Computed values

RPBE//rev-vdW-DF2 predicts that CO* → C* + O* on CO-precovered Mo(110) (7.1 CO/nm²) (1.12 nm² of surface per periodic cell) (remark: the layer rearranges into a higher form than its reference, and a lower one may exist; the barrier may be too high, as the path starts above the reactants' lowest state) has a reverse Ea relative to isolated adsorbed products of 2.49 eV.
rev-vdW-DF2 gives the reaction Si2H6* → SiH3SiH2* + H* on Rh(111) precovered with 6.0 Cl per nm² (1.01 nm² cell) (remark: this method missed its lab check on clean surfaces' barriers; a bond is so stretched that an adsorbate may be little more than its pieces; an adsorbed state may be short-lived; the saddle has no imaginary mode on a rigid slab; the saddle is mainly another motion than the bond's breaking) a reverse Ea relative to isolated adsorbed products of 3.05 eV.
optB88-vdW//rev-vdW-DF2 predicts that the reaction Ru(acac)2(CO)2* → Ru(CH3C(O)CHC(CH2)O)(acac)(CO)2* + H* on Ru(0001) precovered with 15.7 Si per nm² (1.59 nm² cell, acac: acetylacetonate) (remark: the same calculation in rev-vdW-DF2 missed its lab check on clean surfaces' barriers; an adsorbed state may be short-lived; the search may have missed a lower arrangement of the layer; the barrier may be too low, as DFT didn't follow the whole path) has a reverse Ea relative to isolated adsorbed products of 2.77 eV.